Calculated properties

Within PBE+D3(BJ), HfTiS2Se2 in Pm, No. 6 is found to have a volume of 21 Å^3/atom.
Within r2SCAN meta-GGA, Si2SnGe in P-4m2, No. 115 is found to have a volume of 24 Å^3/atom.
Within DFT-LDA, Sc3AlN4 in C2/m is found to have a volume of 10 Å^3/atom.
Within rev-vdW-DF2, Janus SnSSe in P3m1 is found to have a volume of 25 Å^3/atom.
Within PET-MAD-S 1.6 (machine-learned potential), zinc-blende BeSe in F-43m is found to have a volume of 17 Å^3/atom.
Pb2GeSn in Pmm2, No. 25 was studied in GGA-PBEsol, where its volume equals 34 Å^3/atom.
Within GGA-PBEsol, BaSrPI in R3m, No. 160 is found to have a volume of 36 Å^3/atom.
Within PBE+D3, Al2Ga2AsPSb2 in Pm, No. 6 is found to have a volume of 26 Å^3/atom.